Computed values

crystal; system; functional; remark; (+1/0) charge transition level above the Si VBM [eV]; (0/-1) charge transition level above the Si VBM [eV]
N on Si's site with added H near the interface of nitrided SiO2 on Si(001); 2.6 Å into the Si from interface 1; DFT-r2SCAN; "one site in one model; the passivant doesn't stay bonded at the defect; includes a wider rearrangement of the stack; the same calculation in HSE06 missed its lab check"; 0.22; 0.66